First-principles data

We ran r2SCAN on F solute atom at the [1-10]-axis Σ3 symmetric tilt CSL boundary on the (112) plane of bcc W (solute at the W site with the most free volume, 1 atom per 0.74 nm²) (remark: this method missed its lab check) and found that its segregation energy relative to a substitutional site in bulk W (negative = favorable segregation) is -0.22 eV.